According to rev-vdW-DF2//r²SCAN+rVV10, the etch step (*N)SiF3 + HF(g) + H2O(g) → *NH + H2O(g) + SiF4(g) (HF breaking the last Si-N back bond, with H2O as the proton's relay; once the site has reacted with 2 HF) on OH/NH-terminated β-Si3N4(0001) (6.0 OH/nm², 6.0 NH/nm²) (1.50 nm² cell) (remark: not checked against measurements; the reference surface relaxed to a lower form; the surface is metastable, as it has a lower form) has a ΔE (separated reactants → separated products) of -0.73 eV, an E(adsorbed products) − E(separated reactants) of -1.54 eV and a ΔE_des for removal of both gas-phase products of 0.81 eV. According to one-shot HSE06 on r²SCAN+rVV10 orbitals and geometries, a free-standing (11-20) film of 7 cation layers cut from hexagonal (P-3m1) La2O3 (indexed on a 3.9 × 3.9 × 6.1 Å cell, bare) (remark: not checked against measurements) has a surface formation energy (mean of both faces) of 1.04 J m⁻² and an excess energy over the bulk hexagonal (P-3m1) phase of 384.3 meV per cation. At the r²SCAN level, an O atom (neighbours Ga at 1.86 Å (which has 4 O), Ga at 1.86 Å (5 O), Zn at 1.93 Å (4 O)) in amorphous InGaZnO4 generated with a cooling rate of 3 K/ps (defect-free, quenched sample 6) (remark: not checked against measurements; a learned potential made the glass) shows a ΔEB(O 1s, initial state) with respect to the pristine-film O average of -0.11 eV. According to r²SCAN+rVV10//rev-vdW-DF2, the reaction CH3NC(CH3)NCH2* → CH3NC(CH3)NCH* + H* on Cu(111) (remark: not checked against measurements) has a reaction energy with each species adsorbed separately of 0.44 eV. According to LAK on r²SCAN geometries, BAs (F-43m) with Ge on 1.56% of the As sites (5.7×10²⁰ cm⁻³) (periodic array of neutral dopants, at the undoped r2SCAN lattice, no spin-orbit coupling) (remark: the same calculation in HSE06 missed its lab check) has a computed Δ(EC − EV) of the pristine host with the same density p of jellium-compensated holes of 0.009 eV, a m*h,opt of the undoped host at matched carrier density with jellium compensation of 0.338 mₑ and an unscreened intraband plasma energy ħω_p of the undoped host cell charged with an equal number of holes in jellium of 1.53 eV. At the PBEsol on HSE06 geometries level, Mo at an interstitial site in alpha-GaN (charge +1, spin 1/2, about C3v symmetry, nucleus: N with 4 Ga at 1.92 to 2.20 Å and 1 Mo at 2.25 Å, 2.25 Å from the atom with the most spin, mean of 3 alike) shows a ¹⁴N isotropic hyperfine coupling constant of 0.65 MHz, a dipolar hyperfine coupling T of ¹⁴N (A∥ = A_iso + 2T) of 2.25 MHz, a CQ(¹⁴N) of 0.72 MHz and a Voronoi atomic spin population ρ of 0.051 electrons. At the r²SCAN+rVV10 level, non-centrosymmetric orthorhombic Pca21 ZrO2 co-substituted with N on 1.56% of the anion positions and H on 1.56% of the anion positions (stress-free, Zr32O62NH cell, single domain, axis 1 the long one and 3 along the polarization as counted from fluorite) (remark: not checked against measurements) shows a stress-form piezoelectric constant (e33) of -1.45 C m⁻², a stress-form piezoelectric constant (e31) of -1.55 C m⁻², a stress-form piezoelectric constant (e32) of -1.83 C m⁻², a stress-form piezoelectric constant (e15) of -0.24 C m⁻² and a stress-form piezoelectric constant (e24) of 0.68 C m⁻². According to rev-vdW-DF2, the reaction Ni(cyclo[CCHCHCHCH])* → Ni* + cyclo[CCHCHCHCH]* on Ni/Si-terminated NiSi(010) (axes b < a < c) (remark: this method missed its lab check; the saddle has no imaginary mode on a rigid slab) has an activation energy from the adsorbed reactant of 0.45 eV. At the PBEsol ΔSCF on r²SCAN+rVV10 geometries level, a C atom (in CO; bonded to O, and to 3 W of the surface) of reacted Mo(CO)6 (split into C5MoO5 (on O) and CO (on W)) on W(110), with half a layer of O in threefold hollows (2×1) (coverage 0.88 per nm²) (remark: not checked against measurements; other products may be lower) shows a C 1s core-level shift (work function of the adsorbate-free surface added) with respect to C bound to O and Mo in gaseous molybdenum hexacarbonyl of -2.98 eV. According to LC-ωPBE-D3(BJ)/SMD//B3LYP-D4 with no outer waters and a literature proton hydration energy, the ionization of [Ni(C3H4N2)2(H2O)4]²⁺ in water to H⁺ and the conjugate base [Ni(C3H4N2)2(OH)(H2O)3]⁺ (ligand, in any protonation state: imidazole) (remark: the same calculation in ωB97M-V/SMD missed its lab check; the method's mean absolute error on like measurements is 4.1 log units) has a pKa (25 °C) of 14.3. According to HSE06 ΔSCF on r²SCAN geometries, a Ga atom (neighbours O at 1.87, 1.87, 1.94, 1.99 and 2.07 Å; nearest metal In at 3.20 Å) in amorphous indium-gallium oxide (3:1 In:Ga) (defect-free, quenched sample 5) (remark: not checked against measurements; a learned potential made the glass) has a Ga 2p XPS binding energy shift vs. the mean over Ga atoms in the defect-free film of 0.22 eV. At the PBEsol on HSE06 geometries level, Hf on Al's site next to La on Al's site in α-Al2O3 in R-3c (charge +2, spin 1/2, about C1 symmetry, nucleus: La with 11 O at 2.13 to 3.06 Å, part of the defect, 4.13 Å from the atom with the most spin) (remark: the isotropic part lacks core polarization) shows a ¹³⁹La isotropic hyperfine coupling constant of -14.5 MHz and a lanthanum-139 axial hyperfine parameter b (with A∥ = a + 2b) of 65.8 MHz. According to r²SCAN with half a core hole, an O atom (neighbours Ga at 1.83 Å (which has 4 O), Ga at 1.99 Å (5 O), Zn at 2.09 Å (4 O); 3.23 Å from the defect) at an O vacancy (charge 0; the missing O was bonded to 2 Ga and 1 Zn; nearest metals Zn at 1.3 Å, Ga at 1.5 Å, Ga at 2.9 Å, Ga at 3.2 Å and Ga at 3.3 Å) in amorphous multicomponent oxide with In, Ga and Zn cations in a mole ratio of 1:4:1 (remark: such values missed their lab check; a learned potential made the glass) has a change in oxygen K-edge X-ray absorption onset energy from that of the same atom without the defect of -0.23 eV and an O K-edge NEXAFS centroid shift referenced to the same atom without the defect of 0.00 eV. At the r²SCAN level, the 12 In atoms in amorphous indium-gallium oxide (1:5 In:Ga) (defect-free, quenched sample 7) (remark: not checked against measurements; a learned potential made the glass) shows a mean initial-state ΔEB(In 1s) for the 4 sites with In–O coordination number 5 (zero at the mean of all In sites) of -0.10 eV and a mean initial-state ΔEB(In 1s) for the 6 sites with In–O coordination number 6 (zero at the mean of all In sites) of -0.02 eV. At the binary-encounter-Bethe (BEB) theory on G0W0 levels//ωB97X-D3(BJ) level, gaseous CoF2(OH) (name: difluoro(hydroxo)cobalt) (remark: not checked against measurements) shows a peak value of the total electron ionisation cross-section Q_ion of 7.54 Å² and an electron energy at the ionization cross section maximum of 118 eV. At the HSE level, the N-Y pair (N(O)–Y(Ge)) in α-quartz GeO2 (charge +1, spin 1/2, about C1 symmetry, nucleus: O with 2 Ge at 1.75 Å, 2.81 Å from the atom with the most spin) (remark: a lower, rearranged state exists) shows an isotropic hyperfine interaction with the oxygen-17 nucleus of -2.39 MHz, a ¹⁷O anisotropic HFCC A_aniso (A∥ = A_iso + 2A_aniso) of -2.60 MHz, an e²qQ/h for ¹⁷O of -9.10 MHz, an asymmetry parameter of the electric-field-gradient (EFG) tensor of 0.27, a Voronoi atomic spin population ρ of 0.013 electrons and a p-orbital spin population in the atom's PAW sphere of 0.011 electrons. At the HSE level, a Si vacancy near the SiO2/Si0.75Ge0.25(001) interface (Si0.75Ge0.25 strained to Si) (0.9 Å into the Si0.75Ge0.25 from interface 1, at a site bonded to 2 O + 2 Si) (remark: one site in one model; shallow levels aren't counted; the defect moves or rebonds away from this site; includes a wider rearrangement of the stack) shows a stable charge state q at EF = EV (Si0.75Ge0.25) of 0.00 e and a q(EF = E_CBM), Si0.75Ge0.25 of -1 e. At the LAK on r²SCAN geometries level, an In atom (bonded to 6 O; 2.86 Å from the defect) at interstitial H (charge -1; as a hydroxyl; nearest metals In at 2.3 Å, In at 2.5 Å, Zn at 2.5 Å, Zn at 2.6 Å and Zn at 2.7 Å) in amorphous multicomponent oxide with In, Ga and Zn cations in a mole ratio of 2:1:3 (remark: such values missed their lab check, which had only other elements; a learned potential made the glass; metals trap two of the electrons, and in HSE06 such forms are almost never as stable as charge +1) shows a C_Q (e²qQ/h) of ¹¹⁵In of 135 MHz. According to DD-RSH-CAM, Pd on Cd's site in zinc-blende CdTe in F-43m has an emission linewidth at 300 K for electron capture by the 0 charge state of 0.25 eV. According to PBEsol on r²SCAN geometries, an Y-for-Hf substitution in HfB2 in #191 (rich limits set by the pure elements or spontaneous vacancies, ignoring other compounds) (remark: not checked against measurements; may not be converged with the cell's size) has an Y impurity formation energy in the Hf-rich limit, referenced to bulk Y of 1.26 eV and an Y impurity formation energy in the B-rich limit, referenced to bulk Y of -1.97 eV. According to HSE, Au on Ga's site in zinc-blende GaAs in F-43m (charge +1, spin 3/2, about C3v symmetry, nucleus: As with 3 Ga at 2.45 to 2.46 Å and 1 Au at 2.52 Å, 2.52 Å from the atom with the most spin, mean of 3 alike) (remark: the ground state is unsure; the isotropic part lacks core polarization; in a test radical the isotropic part was over 25% off the all-electron value) has an arsenic-75 hyperfine tensor eigenvalue with the smallest absolute value of -7.98 MHz, an arsenic-75 hyperfine tensor eigenvalue with the middle absolute value of -10.3 MHz and a ⁷⁵As hyperfine principal component Azz (largest in magnitude) of 75.1 MHz. At the r²SCAN level, an In atom (bonded to 6 O; 3.16 Å from the defect) at an O vacancy holding two H (charge 0; as two H on metals; the missing O was bonded to 2 In and 2 Ga; nearest metals Ga at 1.6 Å, Ga at 1.9 Å, In at 2.9 Å, In at 3.4 Å and In at 3.5 Å) in amorphous multicomponent oxide with In, Ga and Zn cations in a mole ratio of 3:2:1 (remark: such values missed their lab check, which had only other elements; a learned potential made the glass; includes a lasting rearrangement of the glass) shows a C_Q (e²qQ/h) of ¹¹⁵In of -136 MHz and an EFG tensor asymmetry of 0.71. At the r²SCAN ΔSCF on r²SCAN+rVV10 geometries level, a surface N atom (bonded to 3 Ti, and to Al of the adsorbate; level with the adsorbate-free surface's top heavy atom) beside the adsorbed product of the step N-H* + AlMe2(OiPr) → N-AlMe(OiPr)* + CH4 on fully NH-covered TiN(111), with NH on the N sites that continue the bulk lattice (coverage 1.08 per nm²) (remark: its lab check passed, but had no case like this; an idealized termination; the product may have lower forms) shows a N 1s binding energy (referenced to the Fermi level, calibrated to one measured line) of 395.91 eV, a N 1s binding energy shift relative to the substrate peak of -1.31 eV, a N 1s core-level shift excluding final-state screening, relative to the same line of the substrate of -1.43 eV and a final-state (screening) contribution to the N 1s binding energy shift from the substrate line of 0.12 eV. At the LAK on r²SCAN geometries level, an O atom (bonded to 3 Ga at 1.85 to 1.96 Å) in amorphous gallium-zinc oxide (5:1 Ga:Zn) (defect-free, quenched sample 3) (remark: such values missed their lab check; a learned potential made the glass) shows a C_Q(¹⁷O) of 5.80 MHz. At the r²SCAN level, an extra O atom in amorphous Ni60Nb40 (in one cell, at the most stable site, with nearby atoms Ni 2.03, Nb 2.07, Nb 2.14, Nb 2.15, Nb 2.15 Å away) (remark: a learned potential made the glass) shows an AIM charge of O of -1.28 e, an approximate partial volume of O of 5.5 Å3 and a largest displacement of any host atom (here Ni) of 0.52 angstrom. At the RPBE//rev-vdW-DF2 level, the surface reaction MoNBr3(ads) → MoNBr2(ads) + Br(ads) on the Mo/N-terminated (001) plane of β-Mo2N shows an activation energy from the adsorbed reactant of 0.05 eV. According to r²SCAN+rVV10 + transition-state theory with a kT/h prefactor, a Si dangling bond (backed by two Ge and one O) near the interface of HfO2/SiO2 on Si0.75Ge0.25(001) strained to Si (0.4 Å into the Si0.75Ge0.25 from interface 4, the lower (001) face of Si0.75Ge0.25 against SiO2, total charge 0, reaction: Si-H + H2S → Si-SH + H2) (remark: one path at one site in one model; not checked against measurements) has an order of magnitude, log10(k/s⁻¹), of the forward rate with zero-point vibrational energy correction at 125 °C of -4.8 and an order of magnitude, log10(k/s⁻¹), of the forward rate with zero-point vibrational energy correction at 400 °C of 2.7. At the rev-vdW-DF2 level, the band of the rock of CH3 bonded to C (mixed with the wag of CH2 bonded to C and three Mo; C-C stretch of CH3 bonded to C; the higher in wavenumber of 2 such; one mode per cell) at the reacting site before the step Et* → CH2=CH2* + H* (earlier: Et is adsorbed alone) on bare Mo(110) (1.1 nm² cell) (remark: such values missed their lab check in r2SCAN+rVV10) shows a harmonic normal-mode frequency of 1018 1/cm. At the r²SCAN molecular dynamics level, the recoil ejection of AlBr from the surface of aluminum (111) (clean starting surface, added bromine coverage 1.2 nm⁻²) (kick along the outward normal to the group AlBr as a whole, which has 6 Al-Al bonds to the surface and whose Al lies 2.37 Å below the highest atom, 0.83 nm² cell at 0 K) (remark: not checked against measurements) shows an estimated outward translational kinetic energy of emitted AlBr far from the surface, given a recoil of 2.963 eV of 0.09 eV, an estimated outward translational kinetic energy of emitted AlBr far from the surface, given a recoil of 3.126 eV of 0.24 eV and an estimated outward translational kinetic energy of emitted AlBr far from the surface, given a recoil of 3.789 eV of 0.91 eV. At the r²SCAN+rVV10 level, wurtzite ZnO with Y on 4.17% of the cation sites and compensating vacancies on 2.08% of the cation sites (stress-free, one quasi-random Zn45Y2O48 cell, uniform polarization reversal through the layered hexagonal structure) (remark: includes an atom's hop to another site) shows a transition-state volume per cation of 22.57 Å3, a c/a ratio in the transition-state geometry of 1.289 and a computed band gap (at the transition state) of 1.47 eV. According to HSE06 ΔSCF on r²SCAN+rVV10 geometries, a C atom (bonded to H, 2 C and Hf; one of 5 alike) of intact adsorbed HfCp(NMe2)3 on amorphous HfO2 with 6.7 F per nm² (coverage 0.84 per nm²) (remark: its lab check passed, but had no case like this; one small patch, and a learned potential made the glass; the surface is metastable, as it has a lower form) has an EB(C 1s) (adsorbate-free surface E_vac = 0, calibrated to one experimental line) of 290.86 eV. At the optB88-vdW//rev-vdW-DF2 level, the reaction Ir(CH2CHCHCH2)(Cp)* → Ir(Cp)* + CH2CHCHCH2* on Ir(211) precovered with 1.6 (Cp) per nm² (1.82 nm² cell) (remark: the same calculation in rev-vdW-DF2 missed its lab check on clean surfaces' barriers; the barrier may be too high, as the path starts above the reactants' lowest state) shows an activation energy from the adsorbed reactant of 0.76 eV, a transition-state level on the energy profile, with the gas-phase reactant as zero of -3.10 eV and a change in transition-state energy from the clean surface, with both energies relative to the gas of 1.03 eV.